Q: What does r²SCAN give for Sc3Rh2Ge3 (Cmcm)?
A: The imaginary part of the dielectric constant due to interband transitions at 3 eV is 13 and the imaginary part of the dielectric constant due to interband transitions at 5 eV is 9.1.

Q: What does r²SCAN give for NaSrAmWO6 (Cm)?
A: The EFG V_zz (Na) is -0.80 ×10²¹ V/m², the asymmetry parameter of the electric field gradient at Na is 0.54, the magnitude of C_Q(Na) is 2.00 MHz, the highest ν_NQR(Na) is 1.05 MHz, the EFG V_zz (Sr) is -7.58 ×10²¹ V/m² and the asymmetry parameter of the electric field gradient at Sr is 0.72.

Q: What does r²SCAN give for Cr2Ni6Ru (C2/m)?
A: The maximum sphere-projected spin moment is 2.52 Bohr magnetons.

Q: What does r²SCAN give for NbZnGa (Amm2)?
A: The CIE L* is 79, the colour parameter a* is -3, the yellowness (b*) is 5 and the CIE 1976 a,b chroma is 6.

Q: What does r²SCAN give for Li4TaN3 (Ibca)?
A: The average Bader charge of Li is 0.87 e, the average Bader charge of Ta is 2.34 e and the average Bader charge of N is -1.93 e.

Q: What does r²SCAN + spin-orbit coupling give for K3Hg2Cl7 (potassium mercury chloride) (#139)?
A: The valence-band spin splitting is 0.00 meV, the valence-band spin-splitting constant is 0.00 eV Å, the SOC-induced conduction-band spin splitting is 0.00 meV and the linear spin-splitting coefficient of the conduction band is 0.00 eV Å.

Q: What does r²SCAN give for the La-Co-Ni-Ru compound La8CoNiRu2 (#10)?
A: The maximum ρλ over the transport axes is 33.3 ×10⁻¹⁶ Ω m².

Q: What does r²SCAN shifted to the HSE06 gap give for silicon diphosphate (#2)?
A: The real part of the refractive index at 589 nm with the electric field 42° off the b axis is 1.60, the 589 nm refractive index for polarization 29° off the c-axis is 1.61 and the refractive index n at 30° from [100] (λ = 589 nm) is 1.62.

Q: What does r²SCAN give for GdYO3 (gadolinium yttrium oxide) (#62)?
A: The antiferromagnetic ordering temperature is 3.8 K, the magnetic transition temperature from mean-field theory (MFT) is 5.1 K, the Θ_CW is -4.4 K, the magnon energy bandwidth is 0.39 meV and the spin-wave velocity v_sw (maximum) is 0.15 km s⁻¹.

Task: estimate the r²SCAN result for TiNi2Si2 (titanium nickel silicide) (#139).
Answer: bulk modulus 177 GPa

Task: estimate the r²SCAN result for K2N4PV (#82).
Answer: number of 3p electrons per potassium atom in filled states 6.0, mean energy of the filled potassium 3p states measured from the valence band edge -13.95 eV, number of 3d electrons per vanadium atom in filled states 3.3, mean energy of the filled vanadium 3d states measured from the valence band edge -3.91 eV, number of 3p electrons per phosphorus atom in filled states 1.1 and mean energy of the filled phosphorus 3p states measured from the valence band edge -5.79 eV

Task: estimate the r²SCAN+U result for K2Fe(SO4)2·6H2O Tutton salt.
Answer: heat of formation -1.45 eV per atom

Task: estimate the r²SCAN+U result for Ni4O(PO4)2 (P-1).
Answer: heat of formation -1.85 eV per atom

Q: What does r²SCAN give for Sr3Ga10TiO20 (strontium gallium titanium oxide) (#12)?
A: The energy offset between the first and second valence bands is 0.05 eV.

Task: estimate the r²SCAN result for K3Sb7O9S3 (P63).
Answer: magnitude of C_Q(S) 20.6 MHz and highest ν_NQR(S) 10.3 MHz

Task: estimate the r²SCAN result for the Sc-Mg-Cu compound Sc2MgCu3 (#164).
Answer: CIE L* 73, colour parameter a* 10, yellowness (b*) 12 and CIE 1976 a,b chroma 16

Task: estimate the r²SCAN result for BBi3Zr5 (#193).
Answer: abs. cross section per particle volume (small sphere in water, 400–700 nm) 13 μm²/μm³ and abs. cross section per particle volume (small sphere in water, 700–1350 nm) 4.8 μm²/μm³

Q: What does r²SCAN+rVV10 give for CsP2S5ScSe2 (#5)?
A: The number of 5p electrons per cesium atom in filled states is 6.0, the mean energy of the filled cesium 5p states measured from the valence band edge is -7.38 eV, the number of 3d electrons per scandium atom in filled states is 1.6, the mean energy of the filled scandium 3d states measured from the valence band edge is -2.24 eV, the number of 3p electrons per phosphorus atom in filled states is 2.8 and the number of 4p electrons per selenium atom in filled states is 4.6.

Task: estimate the r²SCAN result for Sr2AlGe3 (strontium aluminum germanide) (#69).
Answer: nearest-neighbour Al–Ge distance 2.45 Å and nearest-neighbour Sr–Ge distance 3.29 Å

Task: estimate the r²SCAN result for the Ta-Fe-Os-Al compound TaFeOsAl (#216).
Answer: SOC-corrected cohesive energy 6.34 eV per atom

Q: What does r²SCAN give for the Hf-W-Al compound Hf3WAl8 (#160)?
A: The elastic stiffness C11 is 268 GPa, the elastic stiffness C12 is 70.6 GPa, the elastic stiffness C13 is 78.1 GPa, the elastic stiffness C33 is 258 GPa, the elastic stiffness C44 is 104 GPa and the elastic stiffness C14 is 7.6 GPa.

Task: estimate the r²SCAN+rVV10 result for CsZn5Cl11 (C2/m).
Answer: volume 24.7 Å3/atom

Q: What does r²SCAN give for the Zn-In-Ga compound Zn4InGa (#216)?
A: The N(E_F) is 0.32 per eV per atom.

Q: What does r²SCAN give for As4SY5 (#71)?
A: The abs. cross section per particle volume (small sphere in water, 400–700 nm) is 10 μm²/μm³ and the abs. cross section per particle volume (small sphere in water, 700–1350 nm) is 10 μm²/μm³.